Q: What does r2SCAN, against HSE06's band edges give for N on the O site in uranyl chloride [Pnma, no. 62]?
A: The donor ionization energy ΔED from the conduction band edge is 2.49 eV, the dopant acceptor ionisation energy from the valence-band edge is 1.08 eV and the deepest defect level measured from the nearest band edge is 1.08 eV.

Task: estimate the r2SCAN+rVV10, against HSE06's band edges result for a H interstitial defect in Ca4Bi2Se [I-42d, no. 122].
Answer: donor ionization energy ΔED from the conduction band edge 1.39 eV

Task: estimate the r2SCAN, against HSE06's band edges result for interstitial H in LaPoI [P21/c].
Answer: donor ionization energy ΔED from the conduction band edge 1.49 eV, interstitial hydrogen acceptor energy EA − EV 0.68 eV and deepest defect level measured from the nearest band edge 0.68 eV

Q: What does r2SCAN, against HSE06's band edges give for Tl on the Pb site in rhombohedral double perovskite lead scandium tantalate?
A: The donor ionization energy ΔED from the conduction band edge is 3.01 eV, the defect acceptor level above the valence band edge is 1.07 eV and the deepest defect level measured from the nearest band edge is 1.07 eV.

Q: What does r2SCAN, against HSE06's band edges give for a H interstitial defect in CaCu2S2 [P4_2/m, no. 84]?
A: The donor ionization energy ΔED from the conduction band edge is 0.88 eV, the interstitial hydrogen acceptor energy EA − EV is 0.93 eV and the deepest defect level measured from the nearest band edge is 0.88 eV.

Q: What does r2SCAN+rVV10, against HSE06's band edges give for interstitial H in CsCu3S2 [P-3m1]?
A: The donor ionization energy ΔED from the conduction band edge is 2.07 eV, the defect acceptor level above the valence band edge is 1.55 eV and the deepest defect level measured from the nearest band edge is 1.05 eV.

Q: What does r2SCAN, against HSE06's band edges give for P on the S site in Mg2SiS4 [Fd-3m, no. 227]?
A: The donor ionization energy ΔED from the conduction band edge is 0.74 eV, the height of the impurity acceptor level above the valence-band edge is 1.80 eV and the deepest defect level measured from the nearest band edge is 0.74 eV.

Task: estimate the r2SCAN+rVV10, against HSE06's band edges result for a H interstitial defect in Ca2BiI [R-3m, no. 166].
Answer: donor ionization energy ΔED from the conduction band edge 1.12 eV, defect acceptor level above the valence band edge 0.46 eV and deepest defect level measured from the nearest band edge 0.46 eV

Task: estimate the r2SCAN, against HSE06's band edges result for P on the S site in InAlS3 [P6_1, no. 169].
Answer: donor ionization energy ΔED from the conduction band edge 2.45 eV, defect acceptor level above the valence band edge 1.60 eV and deepest defect level measured from the nearest band edge 1.60 eV